compound	space group	case	functional	result
Bi₂Si₂O₇	C2/m	at a pressure of 12 GPa	r²SCAN	static k value 16
K₃SbSe₃	R3m	-	MS2	harmonic mean of the directional hole effective masses 1.117 m₀
In4SbPBi2	I-4	+2% biaxial strain in the (001) plane	MACE-MPA-0 (machine-learned potential)	energy difference ΔE with respect to the unstrained lattice 3.380 meV/atom; avg. in-plane stress (+ = tension) 0.777 GPa
InCoF₆	R-3	-	MACE-MPA-0 (machine-learned potential)	bulk modulus 20 GPa
Li₂BaSe₂	P-3m1	-	r²SCAN	formation enthalpy -1.8 eV atom⁻¹
AgS₂	Pa-3	-	GGA-PBEsol	density of states within about 0.4 eV of the Fermi energy 0.455 states/eV per atom; GH 20.92 GPa; Young's modulus E in the Hill approximation 57.31 GPa; C11 99.14 GPa; C12 60.55 GPa; C44 22.08 GPa
211 MAX phase V₂AlC	-	-	PBEsol+DMFT	maximum long-time d-shell magnetic moment in the paramagnetic phase 0.116 Bohr magnetons; maximum equal-time d-shell moment 1.791 Bohr magnetons; mass enhancement m*/m 1.214
KNaSe	F-43m	-	PBEsol+D3(BJ)	excess enthalpy over a mechanical mixture of Fm-3m Na₂Se and Fm-3m K₂Se 49.15 meV/atom
FrAgO₂	Cmcm	-	r²SCAN	formation enthalpy -0.7 eV atom⁻¹
ordered Mg₂Ta₀.₅Nb₀.₅N₃	C2	-	HSE	mean Ta–neighbor distance (5 nearest neighbors) 2.032 angstrom; mean Nb–neighbor distance (5 nearest neighbors) 2.032 angstrom
HfRhPdCu	Pmmm	-	PET-OMat-S (machine-learned potential)	lowest zone-center optical phonon frequency (negative if imaginary) 118.2 cm^-1
NaAuH₂	R-3m	-	PET-MAD-S 1.6 (machine-learned potential)	lowest zone-center optical phonon frequency (negative if imaginary) 137.0 cm^-1